{"formula": "orthorhombic Ag₂PdO₂", "sg": "Immm", "xc": "HSE06+D3", "theoretical minimum direct band gap [eV]": 2.33, "density [g/cm3]": 8.92, "decomposition energy (negative if stable) [meV/atom]": 31}
{"formula": "sulvanite-type Cu₃VTe₄", "sg": "P4̄3m", "xc": "HSE06", "theoretical band gap [eV]": 1.1}
{"formula": "tetragonal Nb₂Co₂InBi", "sg": "I4̄2d", "xc": "r2SCAN+rVV10", "modulus of rigidity (G) [GPa]": 74, "elastic modulus [GPa]": 192}
{"formula": "hexagonal BaC₆F", "sg": "P6₃/mmc", "xc": "r2SCAN, from the optical spectrum", "intraband plasma energy ħω_p [eV]": 4.67}
{"formula": "monoclinic BaSr₅O₆", "sg": "C2/m", "case": "(131) facet", "xc": "r²SCAN", "surface energy [J m⁻²]": 0.6}
{"formula": "Sm3Os", "sg": "Pnma", "xc": "anisotropic Eliashberg theory in r2SCAN", "superconducting transition temperature from anisotropic Eliashberg theory with the r2SCAN functional [K]": 0.4}
{"formula": "ZrNb2C3", "sg": "Immm", "case": "spin-orbit: if heavy", "xc": "r²SCAN", "r2SCAN logarithmically averaged phonon energy ħω_log, with the spin-orbit coupling correction if any [meV]": 28.1, "clean-limit London penetration depth (r2SCAN, with any spin-orbit correction) [nm]": 43, "r2SCAN superconducting coherence length in the clean limit, including any spin-orbit correction [nm]": 62, "superconducting gap variation across the Fermi surface (r2SCAN, SOC-corrected where applicable) [%]": 31, "r2SCAN λ⟨ω²⟩ with spin-orbit correction where applied [meV²]": 1253}
{"formula": "triclinic Cs₇Li₄TlTa₄O₁₆", "sg": "P1", "xc": "r2SCANh", "remark": "without LO-TO splitting", "maximum zone-center phonon frequency (no LO-TO splitting) [cm-1]": 886}
{"formula": "orthorhombic FeAsO₄", "sg": "Pbcn", "xc": "r2SCAN+U", "modulus of rigidity (G) [GPa]": 107, "elastic modulus [GPa]": 271}
{"formula": "tetragonal CuNiO₂", "sg": "I4₁/amd", "xc": "HSEsol", "theoretical band gap [eV]": 2.3, "lab value": "CuNiO2 (phase not stated): band gap = 2.4 eV (sol-gel film on p-Si)"}
{"formula": "monoclinic RaHfSe₃", "sg": "C2/m", "xc": "r2SCAN+rVV10", "enthalpy of formation [eV atom⁻¹]": -1.9}
{"formula": "rhombohedral CrRh₃O₆", "sg": "R3", "xc": "r²SCAN", "remark": "the magnetic order is undecided", "max. atomic moment [Bohr magnetons]": 2.37, "μ0M [T]": 0.34, "energy gain of the FM state over the most stable alternative spin configuration [meV per magnetic atom]": 0.0}
{"formula": "rhombohedral PbSnTeSe", "sg": "R3m", "xc": "r2SCAN+rVV10", "enthalpy of formation [eV atom⁻¹]": -0.5}
{"formula": "monoclinic SrAg₆Al₄Ge₂O₁₂", "sg": "C2/m", "xc": "r²SCAN", "mean atomic volume [Å3/atom]": 12}
{"formula": "orthorhombic Mn₂GeO₄", "sg": "Pbam", "case": "(011) facet", "xc": "r2SCAN+U", "surface energy [J m⁻²]": 1.2}
{"formula": "orthorhombic NiZn₂", "sg": "Pnma", "xc": "r²SCAN", "proportion of the positive part of the thermal expansion coefficient α at 300 K cancelled by phonons with Grüneisen parameter γ < 0, from the r2SCAN functional [%]": 0.00, "mean linear thermal expansion coefficient at 300 K within the full quasi-harmonic approximation (r2SCAN) [10⁻⁶/K]": 18.2}
{"formula": "cubic ZrTiFe₄", "sg": "F4̄3m", "xc": "PBEsol", "lowest principal resistivity ρ_min at 300 K (phonon scattering only) [micro-ohm cm]": 34.77, "mean spin polarization of the phonon-limited electrical conductivity [%]": 38, "magnitude of the mean phonon-limited current spin polarization [%]": 38, "phonon-limited current spin polarization P, maximized over direction [%]": 38}
{"formula": "rhombohedral Co₃Ni₄Si₁₃As", "sg": "R3", "case": "(31̄2̄1) facet, no spin", "xc": "r²SCAN", "surface energy [J m⁻²]": 1.3}
{"formula": "monoclinic RbTe₂O₆", "sg": "C2/m", "xc": "HSE06", "theoretical band gap [eV]": 1.6}
{"formula": "tetragonal Pt₂SeS", "sg": "P4₂/mcm", "xc": "r2SCAN+rVV10", "enthalpy of formation [eV atom⁻¹]": -0.4}
{"formula": "PbSnGeTe3", "sg": "Cm", "xc": "r2SCAN+rVV10", "density [g/cm3]": 6.95, "decomposition energy (negative if stable) [meV/atom]": 28, "cohesive energy [eV atom⁻¹]": 3.28}
{"formula": "tetragonal LiFeO₂", "sg": "I4̄2d", "case": "temperature: 300", "xc": "Boltzmann equation in PET-OMat, on a structure that the potential relaxed and DFT didn't", "Tr(κL)/3 at 300 K (BTE, ML interatomic potential) [W/m-K]": 15.85, "phonon thermal conductivity in the direction of highest conductivity at 300 K from Boltzmann transport calculations with an ML potential [W/m-K]": 18.85, "lattice thermal conductivity along the least conductive direction at 300 K (BTE, machine-learned potential) [W/m-K]": 14.35, "highest-to-lowest directional ratio of lattice thermal conductivity κl at 300 K obtained by solving the BTE with a machine learning potential (MLP)": 1.31, "κL,avg (300 K, isotopically pure, BTE, MLIP) [W/m-K]": 15.97, "mean frequency-normalised phonon linewidth at 300 K from MLIP-based Boltzmann transport [%]": 1.23}
{"formula": "Be2B3C2N7", "sg": "P1", "case": "(0001) surface", "xc": "r2SCAN+rVV10", "surface energy [J m⁻²]": 0.2}
{"formula": "cubic HgSe₂", "sg": "Pa3̄", "xc": "HSE06", "theoretical minimum direct band gap [eV]": 0.23}